DFT results

AgTe (C2/m); r²SCAN+rVV10; reflectivity (450 nm): 31 %; reflectivity (550 nm): 47 %; reflectivity (633 nm): 48 %; reflectivity (650 nm): 48 %
Rb2CuCr4O14·2H2O (P-1); r²SCAN; elastic stiffness constant C45: 1.3 GPa; elastic stiffness constant C46: -2.2 GPa; elastic stiffness constant C56: -2.4 GPa
C12H12CoN10O10S2 (P-1); r²SCAN+rVV10; VB1–VB2 splitting in the spin channel of the VBM: 0.09 eV; depth of the opposite-spin valence-band top below the VBM: 0.27 eV
K2TaF7 (Pnma); HSE06; calculated band-gap energy: 7.99 eV
SrIn2S4 (Cccm); r²SCAN+rVV10; a-axis electron effective mass: 0.20 m_0; electron effective mass along the c axis: 0.42 m_0; conduction-band effective mass along b: 0.44 m_0
Nb2GeC MAX phase; r²SCAN; color coordinate L*: 77; CIE 1976 a* coordinate: -1; yellowness (b*): -2; CIELAB chroma: 2
MnB2 (Immm); r²SCAN; 3d-projected local density of states at the Fermi level per eV per manganese atom: 0.43; 2p-projected local density of states at the Fermi level per eV per boron atom: 0.039
HfCo5 (P6/mmm); r²SCAN; unscreened free-electron (Drude) plasma energy: 4.31 eV; lowest principal unscreened plasma frequency: 4.04 eV; energy of the lowest plasmon mode: 15.09 eV; plasmonic FOM (−Re ε/Im ε) at 633 nm: 0.13; solar absorptivity of the opaque material: 35 %; visible light transmission (VLT) through a 10 nm film: 18 %
ScRuP (P-62m); r²SCAN; Ru quadrupolar coupling magnitude: 16.0 MHz; highest-frequency Ru NQR line: 4.79 MHz
VFeAs2 (Pmn21); r²SCAN; 4p orbital population per As atom (occupied states): 3.7; occupied As 4p band centre relative to E_F: -4.07 eV
Ta2Nb3In (P4/mmm); r²SCAN; volume-normalized absorption cross section of a small nanosphere in water (400–700 nm): 14 μm²/μm³; volume-normalized absorption cross section of a small nanosphere in water (700–1350 nm): 4.1 μm²/μm³
LiB15 (Imma); r²SCAN; electric field gradient V_zz at Li: 0.09 ×10²¹ V/m²; asymmetry parameter η of the Li EFG tensor: 0.25; Li quadrupolar coupling magnitude: 0.084 MHz; highest-frequency Li NQR line: 0.042 MHz
Y3Mg3PdPt2 (P-62m); r²SCAN; ε_2 at 3 eV excluding the intraband (Drude) term: 7.5; ε_2 at 5 eV excluding the intraband (Drude) term: 5.2
Rb2SrCd2S4 (C2/m); r²SCAN+rVV10; hole effective mass along the c axis: 0.53 m_0; effective hole mass parallel to b: 3.6 m_0; effective mass of holes normal to the (100) plane: 12 m_0
CsErCdSe3 (Cmcm); r²SCAN+rVV10; atomic volume: 30.6 A^3/atom
K4Pa3SnO12 (Im-3m); r²SCAN; saturation magnetization: 0.037 T; spin polarization at E_F: -92 %